Simulation summary

transition-state theory on HSE06-D3(BJ)//r2SCAN+rVV10 with a CCSD(T) cluster correction run on α-cristobalite SiO2(101) surface with 4.9 single silanol groups/nm², reaction O-Si(SiCl3)Cl2* + iPrOH → O-Si(SiCl3)Cl(OiPr)* + HCl (co-reactant's ligand exchange; following O-H* + Si2Cl6 → O-Si(SiCl3)Cl2* + HCl; the grafted Si is bonded to one O of the surface; SiCl3 = trichlorosilyl), periodic cell with a 1.63 nm² cross section (remark: r2SCAN+rVV10 missed its lab check on barriers; a higher saddle may lie on the way) finished: log10(r/s⁻¹) per free site from the gas at 1 Torr and 100 °C = 0.3, log10(r/s⁻¹) per free site from the gas at 1 Torr and 200 °C = 0.0, log10(r/s⁻¹) per free site from the gas at 1 Torr and 300 °C = -0.1, log10(r/s⁻¹) per free site from the gas at 1 Torr and 400 °C = -0.2, log_10 k(100 °C) for barrier crossing by the adsorbed reactant (k in s⁻¹) = 2.1, log_10 k(200 °C) for barrier crossing by the adsorbed reactant (k in s⁻¹) = 4.1
RPBE//r2SCAN+rVV10 run on rearranged bare β-Si3N4(0001) after hydrogen adsorption to a coverage of 5.3 nm⁻², reaction H(g) → H(surface), lateral cell area of 1.50 nm² (remark: not checked against measurements; a rebuilt layer, which a real surface needn't reach; its edge-sharing tetrahedra may be unusually reactive) finished: cumulative average reaction energy up to this coverage, starting from zero = -3.41 eV
HSE06 on r2SCAN geometries run on amorphous In-Ga oxide (In:Ga = 3:1), In atom (bonded to 6 O; 3.27 Å from the defect) at interstitial H (charge -1; as a hydroxyl; nearest metals Ga at 2.7 Å, Ga at 2.7 Å, In at 2.8 Å, In at 2.8 Å and Ga at 3.2 Å) (remark: such values missed their lab check, which had only other elements; a learned potential made the glass; metals trap two of the electrons, and in HSE06 such forms are almost never as stable as charge +1; includes a lasting rearrangement of the glass) finished: indium-115 quadrupolar coupling C_Q = -172 MHz
B3LYP-D4/C-PCM run on the aqueous cleavage of the Sc-O bond of Sc(OH)2(H2O)-OSc(OH)2(H2O) (a cluster model of Sc2O3) by OH⁻, 3 further explicit waters, etchant at 1 mol/L, hydrolysis (remark: this method missed its lab check; a lower path may exist; the metal has fewer neighbors than in many solids, so may react far more easily than its film; the metal may hold too few waters; ωB97M-V's barriers on metals are below measured ones; forms with a further bridge, which can be much lower, were left out) finished: increase in Gibbs energy at 25 °C across the pair of points setting the barrier in ωB97M-V = 45.0 kJ mol⁻¹
r2SCAN ΔSCF on r2SCAN+rVV10 geometries run on hydroxyl-covered anatase TiO2(001) with a terminal OH density of 4.7 × 10¹⁴ cm⁻², surface Ti atom (bonded to 5 O, and to O of the adsorbate; 1.6 Å below the adsorbate-free surface's top heavy atom) beside intact adsorbed EtOH, adsorbed at a surface density of 0.78 × 10¹⁴ per cm² (remark: the real surface's full reconstruction is left out; less sure for a transition metal in a compound) finished: Ti 2p3/2 BE shift from the substrate signal = 0.05 eV, Ti 2p3/2 CLS in the initial-state approximation, relative to the substrate peak = -0.14 eV, final-state (screening) contribution to the Ti 2p3/2 binding energy shift from the substrate line = 0.19 eV
r2SCAN on r2SCAN+rVV10 geometries run on hydroxyl-terminated beta-Ga2O3 (010) surface carrying 5.8 OH/nm² at terminal sites and 5.8 OH/nm² at bridging sites, adsorbed product of the step O-H* + WF6 → O-WF5* + HF, adsorbed at a surface density of 0.73 × 10¹⁴ per cm² (remark: the product may have lower forms) finished: ΔE_vac relative to the adsorbate-free surface = 0.73 eV
transition-state theory on PBEsol with r2SCAN+rVV10's prefactor run on single Ir atom adsorbed at an A-type, square-microfaceted step of Ag(111) (remark: the same calculation in r2SCAN+rVV10 missed its lab check on barriers; the adatom is metastable, as it's lower once it enters or rearranges the surface) finished: step-edge diffusion hop rate per path along the lower side of the step at 25 °C = 1.9 s⁻¹, step-edge diffusion hop rate per path along the lower side of the step at 100 °C = 520 s⁻¹, step-edge diffusion hop rate per path along the lower side of the step at 250 °C = 330000 s⁻¹, step-edge diffusion hop rate per path along the lower side of the step at 400 °C = 1.2e+07 s⁻¹
r2SCAN meta-GGA run on interstitial-type O defect near the boundary of non-crystalline Al2O3 on non-crystalline SiO2, 0.1 Å deep in the a-SiO2 layer measured from interface 2, with bonds to 1 Al and 1 O when charged +1, and to 3 Al when charged -2 (remark: one site in one model; shallow levels aren't counted) finished: energetically favored charge state with the Fermi level at the top of the valence band of amorphous Al2O3 = 0.00 e, stable charge state at the CBM of amorphous Al2O3 = -2 e